Calculated properties

| crystal | symmetry | system | method | remark | B_0 [GPa] | experiment |
|---|---|---|---|---|---|---|
| Ca2ZnO3 | #71 | - | rigid-ion Morse (force field) | - | 128 | - |
| Cu7In | #225 | - | DFT (PBEsol) | - | 147 | - |
| RbGaAsH | #186 | at the lattice parameters of RbAlAsH | MACE-MPA-0+D3(BJ) (machine-learned potential) | - | 35 | - |
| NiCo2Ir2ZnGa2 | #99 | - | MACE-MPA-0 (machine-learned potential) | - | 192 | - |
| Co2WGe3 | #115 | - | MACE-MPA-0 (machine-learned potential) | - | 158 | - |
| Ca2Ag | #139 | - | PET-OMAD-S (machine-learned potential) | - | 28 | - |
| NbSi5C6 | #115 | - | GFN1-xTB (tight binding) | - | 180 | - |
| Pt4Ni2Pd3 | #71 | - | MACE-MPA-0 (machine-learned potential) | - | 206 | - |
| Nb4Pt3Rh | #47 | - | PET-OMat-S (machine-learned potential) | - | 218 | - |
| Y4IrTe3 | Cmmm | Imma order | PET-OMAD-S (machine-learned potential) | - | 66 | - |
| Pt2CoAl4 | P4/mmm | - | DFT (PBEsol) | - | 163 | - |
| Ba2WAlO6 | #225 | - | DFT (PBEsol) | - | 181 | - |
| C15 HfFe2 | Fd-3m | - | DFT (r2SCAN) | - | 154 | - |
| ZnIn2SnN4 | #6 | at the lattice parameters of ZnGa2SnN4 | DFT (r2SCAN) | - | 274 | - |
| PdPtCoTe6 | P312 | - | MACE-MPA-0 (machine-learned potential) | - | 49 | - |
| HgSnZn2Te4 | #12 | - | MACE-MPA-0 (machine-learned potential) | - | 40 | - |
| Cd2SiTe4 | #121 | at the lattice parameters of Hg2SiTe4 | DFT (PBEsol) | - | 26 | - |
| ZrSnTe4 | #36 | - | PET-OMat-S+D3(BJ) (machine-learned potential) | - | 32 | - |
| wurtzite MgTe | P63mc | - | WC | - | 37 | - |
| WCo4Al3 | I4/mmm | - | SevenNet-l3i5 (machine-learned potential) | - | 201 | - |
| indium antimonide | #194 | - | DFT (r2SCAN) | - | 53 | InSb (zincblende, F-43m): bulk modulus = 47 GPa |
| C26H16Te2 | P2/c | - | rVV10 | - | 12 | - |
| UPtGe | #189 | - | PET-OMat-S (machine-learned potential) | - | 118 | - |
| Zr2RhCu3Al2 | #156 | - | PET-OMat-S (machine-learned potential) | - | 132 | - |
| NbCu7 | #225 | - | HISS | doubtful | 122 | - |
| In2Al2P3Sb | #8 | at the lattice parameters of Ga2Al2P3Sb | DFT (r2SCAN) | - | 106 | - |
| PtCoAl | #12 | - | MACE-MPA-0 (machine-learned potential) | - | 192 | - |
| FeNiCu2 | #99 | - | PET-OMat-S (machine-learned potential) | - | 151 | - |
| Cu2SnS2Se | Cmc21 | - | DFT (PBEsol) | - | 73 | - |
| TaZn7 | Fm-3m | - | DFT (r2SCAN) | - | 112 | - |
| ScHfN | P-6m2 | - | PET-MAD-S 1.6 (machine-learned potential) | - | 126 | - |
| Bi2CN2O2 | #164 | - | DFT-LDA | - | 113 | - |